First-principles data

Cu5Mg [R32], (10-10) surface plane, 7.8 Å film
functional: DFT-HSE06
work function: 3.95 eV

Cu2GeO4 [C2/c], Pb_Ge center, 1 in 4
functional: DFT-r2SCAN
lattice parameter a: 7.996 angstrom
unit-cell edge length b: 7.959 angstrom
lattice constant c: 6.367 angstrom
avg. dopant–NN distance (4 neighbors): 2.102 angstrom
change in cell volume per atom: 3.998 %